| Formula | Symmetry | Case | Functional | Remark | Result |
|---|---|---|---|---|---|
| Sr2ScBiO6 | R-3, rhombohedral | (11-20)-oriented surface, t_film = 8.7 Å | HSE06 | - | CBM depth below vacuum 4.09 eV |
| Ir2AuTe4 | Fd-3m, cubic | neutral v_Ir, 56-atom simulation cell, with respect to the elemental phases | optB88-vdW | doubtful: it includes the strain energy of another functional's geometry | formation enthalpy 0.92 eV |
| FePd3 | R-3m, rhombohedral | (11-20)-oriented surface, t_film = 6.8 Å | r2SCAN | - | magnetization M 1.06 μB per atom |
| Sc3Ir2Co | P-3m1, trigonal | - | r2SCAN | - | ΔEf -0.91 eV atom⁻¹ |
| KNaZn3O4 | Cm, monoclinic | neutral v_O (next to 2 Na and 2 Zn), 27-atom simulation cell, with respect to the elemental phases | r2SCAN+D4 | - | formation enthalpy 4.53 eV |
| IrPd3As8 | R-3, rhombohedral | P_As (next to 1 As and 3 Pd), 1 in every 16 substituted | HSE06 | - | ΔE_sub 0.03 eV |
| Nb3B4 | C2/m, monoclinic | Se_B (9-fold site), 1 in every 20 substituted | r2SCAN | - | length of lattice vector a 4.614 angstrom; lattice parameter b 14.18 angstrom; unit-cell edge length c 3.191 angstrom; average distance from the impurity site to the 2 nearest atoms 2.167 angstrom; per-atom volume change ΔV/V0 2.999 % |
| Sr2Ag4BiSb3 | P-4m2, tetragonal | Pb_Sb (4-fold site), 1 in every 12 substituted | PBEsol | doubtful | ΔE_sub 0.16 eV |
| Bi3Sb5O14 | P1, triclinic | - | GAM | doubtful: it includes the strain energy of another functional's geometry | energy of mixing ΔE_mix (reference states: Bi4O7 and Sb4O7, both in space group P-1) 17.14 meV atom⁻¹ |
| La2NiAu2 | C2/m, monoclinic | (001)-oriented surface, t_film = 10.5 Å | HSE06 | doubtful: it includes the strain energy of another functional's geometry | E_surf 0.85 J m⁻² |
| VPdNi6 | P4/mmm, tetragonal | - | PBEsol+DMFT | - | maximum PM-phase persistent d-shell moment 0.183 Bohr magnetons; max. instantaneous d moment 1.911 Bohr magnetons |
| TaTe2H | R3m, rhombohedral | Bi_Te (site 2 of 2), 1 in every 32 substituted | optPBE-vdW | - | ΔE_sub 1.63 eV |
| Cu6In2SnSb | Pmm2, orthorhombic | - | optB86b-vdW | - | calculated bandgap 0.00 eV |
| Fe6SiGe2 | P-62m, hexagonal | - | PBEsol | - | DOS within ~0.4 eV of EF 0.760 states/eV per atom; spin polarization P close to the Fermi level -58.82 %; maximum atom-resolved spin moment 2.256 Bohr magnetons; magnetocrystalline anisotropy energy E_MCA (positive favors an easy axis) -0.025 meV atom⁻¹; MAE per unit volume (positive for easy-axis anisotropy) -0.345 MJ/m³; atomic orbital magnetic moment (most magnetic element) 0.050 Bohr magnetons |
| Mg2SnGeN4 | Pmn21, orthorhombic | Au_Mg, 1 in every 8 substituted | r2SCAN | - | net μ_spin per cell 1 Bohr magnetons; maximum atom-resolved spin moment 0.272 Bohr magnetons |
| Ba3SrAs | R-3m, rhombohedral | La_Ba, 1 in every 21 substituted | HSE06 | doubtful: it includes the strain energy of another functional's geometry | ΔE_sub 0.16 eV |